Q: What does mBEEF give for a neutral Na vacancy in TlNa$_{2}$PS$_{4}$ (I$\bar{4}$2m) (32-atom host supercell)?
A: The theoretical widest gap near the Fermi level is 3.347 eV and the theoretical gap between filled and empty levels is 0.000 eV.